{"formula": "OSc2Sn", "sg": "Pnma", "xc": "r²SCAN", "G [GPa]": 39, "E [GPa]": 102}
{"formula": "TlBa7(O2)8", "sg": "Fmm2", "case": "(010) surface", "xc": "r²SCAN", "surface energy σ [J m⁻²]": 0.32}
{"formula": "LiFeP", "sg": "P4/nmm", "xc": "GGA-PBEsol", "magnetization M [μB per atom]": 0.00}
{"formula": "BaGaLaO4", "sg": "P212121", "xc": "PBEsol, at the ground state's structure", "estimated energy of the trivalent cerium 5d state below the bottom of the conduction band [eV]": 0.15}
{"formula": "AlB2-type Al2Th", "case": "(11-22) face", "xc": "r²SCAN", "vacuum work function [eV]": 3.84}
{"formula": "ordered Zr0.5Ti0.5Se2", "sg": "P2/m", "xc": "r2SCAN+rVV10", "magnetization M [μB per atom]": 0.00}
{"formula": "tetraarsenic triselenide", "sg": "Pnma", "case": "P(Se) center", "xc": "r2SCAN+rVV10, against HSE06's band edges", "depth of the donor charge transition level from the CBM [eV]": 1.84, "energy of the defect's acceptor level (E_VBM = 0) [eV]": 0.97, "depth ΔE of the deepest defect level from the closer of Ec and Ev [eV]": 0.97}
{"formula": "(NH3OH)2C4O4N10·H2O", "sg": "P-1", "xc": "r2SCAN+rVV10", "mean atomic volume [A^3/atom]": 9.1}
{"formula": "Mg3NiO4", "sg": "Pm-3m", "case": "(100) face", "xc": "r2SCAN+U", "energy change upon H2O adsorption on a metal or metalloid ion [eV]": -0.63, "energy change upon CO adsorption on a metal or metalloid ion [eV]": -0.44, "cation-site adsorption energy of CO relative to that of H2O [eV]": 0.19}
{"formula": "yttrium diselenide", "sg": "Immm", "xc": "r2SCAN+rVV10", "formation enthalpy [eV/atom]": -1.81}
{"formula": "AsMg3Rh4", "sg": "Im-3m", "case": "(110) face", "xc": "r²SCAN", "surface energy σ [J m⁻²]": 1.54}
{"formula": "AgCuHgSe4Sn", "sg": "I-4", "case": "H(i) center", "xc": "a hydrogen-like model (on r2SCAN's band mass)", "remark": "a hydrogen-like estimate", "depth of the donor charge transition level from the CBM [eV]": 0.00, "depth ΔE of the deepest defect level from the closer of Ec and Ev [eV]": 0.00}
{"formula": "double perovskite strontium copper tellurate", "case": "(001) face, against: InP", "xc": "r2SCAN+rVV10", "semi-local DFT ionization potential (IP) [eV]": 3.31, "semilocal EA [eV]": 2.52}
{"formula": "BaGe3Ni5", "sg": "Cmcm", "xc": "r²SCAN", "formation enthalpy [eV/atom]": -0.40}
{"formula": "In32TeSe32S15", "sg": "Imm2", "xc": "HSEsol", "theoretical E_gap [eV]": 2.23}
{"formula": "CdCuGaS3", "sg": "Cm", "xc": "HSE", "theoretical lowest direct bandgap [eV]": 1.46}
{"formula": "SrCaCo(PO4)2", "sg": "P-1", "xc": "r2SCAN+U", "G [GPa]": 39, "E [GPa]": 102}
{"formula": "Cd3Cs2K2O5", "sg": "P-1", "xc": "HSE", "theoretical lowest direct bandgap [eV]": 2.60}
{"formula": "MgMn3O4", "sg": "Pm-3m", "xc": "r2SCAN+U", "K0 [GPa]": 162}
{"formula": "tantalum monoboride", "sg": "Cmcm", "case": "(001) face", "xc": "r²SCAN", "surface energy σ [J m⁻²]": 3.61}
{"formula": "I4NaSb", "sg": "P2/c", "xc": "r2SCAN+rVV10", "theoretical lowest direct bandgap [eV]": 2.30}
{"formula": "MnSnTeO6", "sg": "P321", "xc": "HSE06 (on a learned potential's structures, which DFT didn't relax again where its forces were small, with any size correction from that potential's own relaxations, and in HSE06's lattice)", "HSE06 diffusion barrier for interstitial copper along the most favourable path [eV]": 0.296}
{"formula": "CdSc2Te4", "sg": "Fd-3m", "xc": "r2SCAN+rVV10", "magnetization M [μB per atom]": 0.00}
{"formula": "Ba3Fe2O6", "sg": "R-3", "xc": "r2SCAN+U", "K0 [GPa]": 82}
{"formula": "AlLi4O6Sb", "sg": "C2", "xc": "HSE", "theoretical E_gap [eV]": 6.01}
{"formula": "ordered Ge0.5Si0.5O2", "sg": "P3121", "xc": "r²SCAN", "mean atomic volume [A^3/atom]": 13.1}
{"formula": "wurtzite lithium iodide", "case": "gap: G0W0", "xc": "the Bethe-Salpeter equation (on r2SCAN's bands)", "BSE-calculated electron–hole binding energy of the lowest-lying spin-singlet exciton [eV]": 0.653, "energy separation from S1 to the first bright excitonic state [meV]": 0.000, "energy spacing from the lowest singlet exciton (S1) to the first nondark one [meV]": 0.000, "total oscillator strength density of the lowest-lying bright exciton [per nm³]": 5.55, "polarization-maximized oscillator strength of the lowest bright excitonic transition [per nm³]": 16.7, "singlet–triplet energy gap ΔEST [meV]": 195.2}
{"formula": "SrCu6Si2", "sg": "P4/mmm", "case": "(112) surface", "xc": "r²SCAN", "vacuum work function [eV]": 4.15}
{"formula": "C14 Ni3SiW2", "case": "(11-20) face", "xc": "RPBE", "RPBE ΔE_ads(*H) [eV]": -0.63}
{"formula": "Cu2HgS2Se2Sn", "sg": "C2", "case": "Zn(i) center", "xc": "the study of a defect (r2SCAN, against HSE06's band edges)", "defect formation energy for a midgap Fermi level, minimized over the allowed atomic chemical potentials [eV]": 1.56, "midgap interstitial formation energy E_form relative to the elemental phase [eV]": 0.30}
{"formula": "tricopper silicide", "sg": "P63/mmc", "xc": "r2SCAN, harmonic", "min ω_opt(Γ) (r2SCAN, < 0 if imaginary) [cm⁻¹]": 87, "r2SCAN wavenumber of the highest optical mode at Γ excluding the non-analytical term [cm⁻¹]": 305, "lowest r2SCAN vibrational frequency among modes that double the unit cell (negative for an imaginary mode) [cm⁻¹]": 67, "largest-magnitude imaginary frequency in the r2SCAN phonon spectrum (shown as negative, 0 if none) [cm⁻¹]": 0, "maximum phonon frequency (r2SCAN) [cm⁻¹]": 310, "mean vibrational frequency from the r²SCAN functional [cm⁻¹]": 183}
{"formula": "F5MgSb", "sg": "P21/c", "case": "(10-2) face", "xc": "r2SCAN+rVV10", "surface energy σ [J m⁻²]": 0.43}